DFT results

Task: estimate the PBEsol result for a P_Se center (next to 3 Mg and 1 Zn) in ordered Mg0.5Zn0.5Se [R3m] (with 12.5% phosphorus) (remark: doubtful).
Answer: net spin moment of the cell 0.457 μB and largest spin moment on one atom 0.122 μB